Calculated properties

Formula & Symmetry & Case & Method & Remark & Result \\
\hline
cluster of 5 Fe atoms on freestanding single-layer MoS$_{2}$ with one S vacancy per 16 top-layer S sites & - & most stable structure located, not reacted with the substrate & r2SCAN+rVV10 & this method missed its lab check & energy per metal atom referenced to the bulk phase of the metal 1.44 eV; average energy per atom needed to remove all atoms of the cluster from the surface to vacuum as free atoms 3.44 eV \\
wz-AlN:Mg,Hf with 16.7% Mg and 16.7% Hf as percentages of all cation sites & - & (0001)-oriented film at 0% epitaxial strain, biaxial, one Al$_{32}$Mg$_{8}$Hf$_{8}$N$_{48}$ special quasirandom structure, uniform switching through the hexagonal layered (h-BN-type) phase & HSE06 on r2SCAN+rVV10 geometries & not checked against measurements & energy barrier to polarisation reversal, ΔE$_{b}$ 257.6 meV per formula unit \\
gaseous NiCl(OH) & - & name: chloro(hydroxo)nickel & G0W0@ωB97X-D3(BJ)//ωB97X-D3(BJ) & not checked against measurements & binding energy of occupied level 13 counted down from the HOMO, degenerate levels counted once 14.1 eV; binding energy of occupied level 14 counted down from the HOMO, degenerate levels counted once 15.5 eV; binding energy of occupied level 15 counted down from the HOMO, degenerate levels counted once 17.6 eV; binding energy of occupied level 16 counted down from the HOMO, degenerate levels counted once 18.0 eV; binding energy of occupied level 17 counted down from the HOMO, degenerate levels counted once 24.6 eV; binding energy of occupied level 18 counted down from the HOMO, degenerate levels counted once 30.8 eV \\
the reaction CH3CH2I* → CH2CH2I* + H* on Ir(111) precovered with 1.9 hfac per nm² & - & 1.61 nm² cell, hfac: hexafluoroacetylacetonate & optB88-vdW//rev-vdW-DF2 & the same calculation in rev-vdW-DF2 missed its lab check on clean surfaces' barriers; the clean surface's cell may differ in width & E$_{TS}$(covered) − E$_{TS}$(clean), both relative to the gas phase 0.42 eV \\
BP & F-43m & gallium on a boron site at a coherent twin boundary (CTB) on (111), rotational twin, defect charge q = 0 & r2SCAN (VASP) & - & Q$_{Bader}$(Ga), site nearest the fault plane 0.7 e; minimum Ga–P separation for the site nearest the fault plane 2.196 Å; distance of the Ga atom from its nominal position when occupying the site nearest the fault plane 0.01 Å; Bader charge on Ga in the bulk-like region far from the fault 0.8 e; shortest Ga–P bond length far from the fault 2.194 Å; off-center displacement of Ga far from the fault 0.00 Å \\
near-interface germanium interstitial in HfO$_{2}$/SiO$_{2}$/strained Si$_{0.75}$Ge$_{0.25}$(001) (lattice-matched in plane to Si) & - & 1.4 Å into the amorphous SiO2 from interface 4, the lower (001) face of Si0.75Ge0.25 against SiO2, bonded to 3 O at charge +2, bonded to 1 H + 1 O + 2 Si at charge 0 & HSE06 hybrid DFT & one site in one model; the defect moves or rebonds away from this site & net spin moment, q = 0 0.00 μB; shortest interatomic distance from the Ge atom to a bonded neighbour, H, charge state 0 1.513 Å; q$_{IAO}$(Ge), charge state 0 0.40 e \\
GaN & P6$_{3}$mc & ordered alloy with Ge substituting for 1 of 8 Ga atoms, hexagonal wurtzite, P3m1-symmetric Ga$_{7}$GeN$_{8}$ cell with no net charge, stretched along [0001], free of lateral and shear stress & r2SCAN meta-GGA & run without spin, though a magnetic state lies lower at the highest stress; on a k-mesh that may miss the band edges & theoretical E$_{LUMO}$ − E$_{HOMO}$ at tensile strain ε = 15% (0 in case of carrier doping by the impurity) 0.00 eV \\
4-layer GaSe with AbbA CaaC AbbA BccB stacking & - & stacking listed bottom to top, anions in uppercase & rev-vdW-DF2 with spin-orbit coupling & not checked against measurements & vacuum-aligned VBM (upper-side vacuum as zero, at 0.11 of the Γ-to-K path) -5.428 eV; layer 1 contribution to the VBM (layers counted from the bottom) 14 %; layer 2 contribution to the VBM (layers counted from the bottom) 34 %; layer 3 contribution to the VBM (layers counted from the bottom) 36 %; layer 4 contribution to the VBM (layers counted from the bottom) 16 %; energy of the conduction band bottom at the zone centre with the top-side vacuum level set to zero -4.421 eV \\
thermal ALD of Ti5Si3 on Si/Ti-terminated Ti5Si3(0001) from Ti(N(CH3)2)2Cl2, then SiCl4, then H2 & - & doses: 10 Pa for 2 s then 100 Pa for 10 s then 100 Pa for 10 s, with 5 s purges & a mean-field microkinetic model on RPBE//rev-vdW-DF2 (worse than guessing on published processes) & this model missed its lab check; growth from the precursor alone may be false; the model has no sink for the precursor's carbon, so any that stays limits growth; some by-products' volatility is assumed; etching; that may be false, as this functional puts deposition too far uphill & net Si gain per ALD cycle at a substrate temperature of 300 °C -1.7 atoms/nm²; net Ti gain per ALD cycle at a substrate temperature of 300 °C -2.8 atoms/nm² \\
gas-phase ligand exchange TiCpCl3 + Al(CH3)3 → Ti(CH3)Cl3 + Al(CH3)2Cp & - & - & ωB97X-D3(BJ) & - & entropy of reaction at 298 K and 1 bar 0.4 J/(mol K); ΔZPVE from reactants to products -3.5 kJ mol⁻¹ \\
non-crystalline HfO$_{2}$ carrying 6.7 fluorine atoms per nm² of surface & - & O atom (bonded to C) of intact adsorbed CO2, surface coverage 0.84 nm⁻² & r2SCAN on r2SCAN+rVV10 geometries & one small patch, and a learned potential made the glass; the surface is metastable, as it has a lower form; a bond of the surface opens & net Bader charge of the oxygen atom in the ground state -1.07 e \\
bare TiN(100) surface & - & C atom (bonded to 3 H and C; one of 4 alike) of intact adsorbed Hf(NEtMe)4, surface coverage 0.56 nm⁻² & PBEsol ΔSCF on r2SCAN+rVV10 geometries & its lab check passed, but had no case like this; the hole is probably overscreened in this small cell; a charge-transfer final state, so the main line may lie higher & C 1s BE (vs. E$_{F}$, one-point calibration to experiment) 286.17 eV \\
single O atom inserted into amorphous WSi$_{2}$ & - & single cell, highest saddle of the easiest percolating path, neighbours Si 1.71, Si 1.97, W 2.24 Å, no ZPE & PBEsol on rescaled r2SCAN geometries & not checked against measurements; the glass itself settled at a site, which makes this unsure; the glass itself settled at a saddle, which makes this unsure; for H in metallic glasses such barriers are mostly above the measured ones; a learned potential made the glass & diffusion barrier 1.76 eV \\
bare C54-TiSi2(001) & - & surface Ti atom (bonded to 7 Si, and to C of the adsorbate; level with the adsorbate-free surface's top heavy atom) beside intact adsorbed BMe3, coverage 0.64 per nm² & PBEsol ΔSCF on r2SCAN+rVV10 geometries & its lab check passed, but had no case like this; the thin slab distorts; the surface is metastable, as it has a lower form; a bond of the surface opens & ΔBE(Ti 2p3/2) vs. the substrate peak 0.56 eV \\
otherwise H-covered Si(110) & - & reaction SiH3CH3(g) → SiH2CH3* + H* (dissociative adsorption) at two top atoms that face each other across a trough (bare Si and bare Si), 1.25 nm² cell & r2SCAN+rVV10 & - & d(Si–Si) at the TS (bond formed) 3.38 Å; transition-state interatomic distance of the H–Si bond made in the reaction 1.72 Å; R(Si-H) in the transition-state geometry, bond broken 1.62 Å; lower bound on the imaginary frequency of the transition state 64 cm^-1 \\
InAlP$_{2}$ & P-4m2 & Cd on the In site ($\mathrm{Cd_{In}}$) & r2SCAN with HSE06 band edges & this method missed its lab check & highest stable charge state 0.00 e; lowest stable charge state -1 e \\
the reaction CoI2* → CoI* + I* on Co/Si-terminated CoSi2(110) & - & - & harmonic transition-state theory on optB88-vdW//rev-vdW-DF2 & the same calculation in rev-vdW-DF2 missed its lab check on barriers; DFT didn't follow the whole path & log10 of the forward rate coefficient in s⁻¹ at 200 °C 11.5; log10 of the forward rate coefficient in s⁻¹ at 300 °C 11.7; log10 of the forward rate coefficient in s⁻¹ at 400 °C 11.9; lg(k$_{rev}$/s⁻¹) at 300 °C, site-normalised, unit coverages 3.8 \\
one Cl atom on free-standing graphene with a divacancy whose 4 rim atoms each carry one H & - & - & transition-state theory on HSE06-D3(BJ) on r2SCAN+rVV10 geometries & not checked against measurements; the atom probably desorbs more easily than it passes; rough, by a factor of ten or more; no tunnelling & log10 of the rate constant in s⁻¹ for crossing the barrier through the sheet from the landing site at 25 °C -55.2; log10 of the rate constant in s⁻¹ for crossing the barrier through the sheet from the landing site at 400 °C -17.8 \\
Si$_{3}$N$_{4}$ on polar Al$_{0.25}$Ga$_{0.75}$N surfaces & - & N atom (bonded to 1 Si at 1.87 Å, 1 Al at 1.90 Å and 2 Ga at 1.96 to 1.98 Å; 0.0 Å from the defect's centre; 0.7 Å into the Al0.25Ga0.75N from the interface at the N face (000-1) of Al0.25Ga0.75N) at an N dangling bond (backed by two Ga and one Al) (charge -1; 0.7 Å into the Al0.25Ga0.75N from the interface at the N face (000-1) of Al0.25Ga0.75N) in a stack & HSE06 ΔSCF & atoms' shifts narrowly missed their lab check; one small model of the interface; the defect has rebonded away from its first site & defect-induced shift in the N 1s binding energy of the same atom -0.86 eV \\
zinc-blende ZnTe & - & C on the Zn site ($\mathrm{C_{Zn}}$), with 1 × 10²⁰ cm⁻³ of charge-neutral defects & HSE06 (partly with r2SCAN force constants) + T-matrix and Boltzmann transport & the same calculation in r2SCAN missed its lab check; from a small supercell, whose images affect the defect strongly & average phonon-defect scattering rate at 0.5 THz due to force-constant changes only 0.41 ns⁻¹; average phonon-defect scattering rate at 1 THz due to force-constant changes only 16 ns⁻¹; average phonon-defect scattering rate at 1.5 THz due to force-constant changes only 47 ns⁻¹; average phonon-defect scattering rate at 2 THz due to force-constant changes only 36 ns⁻¹ \\
non-polar orthorhombic (Pbcn) ZrO2 with S on 3.12% of the anion sites & - & variable-cell relaxation to zero stress, Zr$_{32}$O$_{62}$S$_{2}$ supercell & DFT (PBEsol) & not checked against measurements & theoretical band gap (counting any defect levels) 3.48 eV \\
gallium zinc oxide (amorphous, 1 Ga per 2 Zn) & - & O atom (bonded to 1 Ga and 2 Zn; 2.82 Å from the defect) at interstitial H (charge +1; as a hydroxyl; nearest metals Zn at 2.3 Å, Zn at 2.5 Å, Ga at 2.6 Å, Zn at 2.8 Å and Zn at 2.9 Å) & r2SCAN meta-GGA & not checked against measurements; a learned potential made the glass; without the cell's charged background, about 0.2 eV higher per unit of positive charge; with the core hole its sign may differ & ΔE$_{B}$(O 1s, initial state) with respect to the pristine-film O average 0.06 eV; initial-state ΔBE(O 1s) vs. the same atom without the defect 0.17 eV \\
F adatom on the mixed Al/Ir-terminated IrAl(110) surface & - & F coverage 5.9 atoms/nm² (3 per cell), most weakly bound adatom at its most stable site, the rest staying adsorbed & rev-vdW-DF2 & - & imaginary vibrational frequency of F in the fixed host (lowest of three modes) 30 cm⁻¹; vibrational wavenumber of F in the frozen host (intermediate mode of three) 45 cm^-1; largest of the three fluorine vibration frequencies in the rigid-lattice approximation 573 cm^-1 \\
CoSi & P2$_{1}$3 & freestanding 1.75 nm thick membrane with (100) surface orientation, made, 32 atomic layers, Co/Si termination on both surfaces, each cut 0.87 Å above the next Co/Si layer, ordered N adlayer on the top surface at 5.2 atoms/nm², T = 300 K, transport along the lower-conductance in-plane <100> direction & PBEsol on rescaled r2SCAN geometries & not checked against measurements; functionals differ widely on its moments & Sharvin conductance per unit width 3.66 G₀/nm; ballistic conductance per unit cross-sectional area 0.162 ×10¹⁵ S/m²; area-normalized ballistic conductance relative to bulk 2.14; (σ/τ)/(σ/τ)_bulk at equal constant τ 1.56; majority-spin ballistic conductance fraction G$_{maj}$/(G$_{maj}$ + G$_{min}$) 48 %; ballistic conductance relative to the clean film along the same crystal direction 0.819 \\